Calculated properties

According to HSE06, Si_Hf-Y_Hf in orthorhombic hafnium oxide in #29 (remark: the host may rearrange around Si_Hf–Y_Hf(+1)) has a binding energy (positive if bound) for Si_Hf• + Y_Hf× → (Si_Hf–Y_Hf)• of 0.49 eV.

At the HSE06 level, Ca_Ga-Li_Ga in monoclinic gallium oxide shows a binding energy (positive if bound) for Ca_Ga′ + Li_Ga• → (Ca_Ga–Li_Ga)× of 1.56 eV, a binding energy (positive if bound) for Ca_Ga′ + Li_Ga× → (Ca_Ga–Li_Ga)′ of 0.96 eV, a binding energy (positive if bound) for Ca_Ga′ + Li_Ga′ → (Ca_Ga–Li_Ga)′′ of 0.11 eV and a binding energy (positive if bound) for Ca_Ga′ + Li_Ga′′ → (Ca_Ga–Li_Ga)′′′ of -0.88 eV.

According to HSE06, Sr_Zr-Y_Zr in monoclinic zirconia in #14 (remark: the host may rearrange around Sr_Zr–Y_Zr(0); the host may rearrange around Sr_Zr(0)) has a binding energy (positive if bound) for Sr_Zr× + Y_Zr× → (Sr_Zr–Y_Zr)× of 0.85 eV.